Computed values

| Crystal | Space group | Case | Method | Remark | Result |
|---|---|---|---|---|---|
| Al2 C2 Ta3 Ti1 | No. 156 | - | LDA | - | electronic density of states near the Fermi level (within about 0.4 eV) 0.336 states/eV per atom |
| C1 N2 Ti3 | No. 71 | - | PBE | - | E_f -1.49 eV/atom |
| ZnSiN2 | R3m | - | LDA | - | computed E_gap 0.89 eV |
| half-Heusler LuPtBi | No. 216 | (110) surface plane, 9.4 Å slab | optB88-vdW | doubtful | electronic density of states near the Fermi level (within about 0.2 eV) 0.183 states/eV per atom |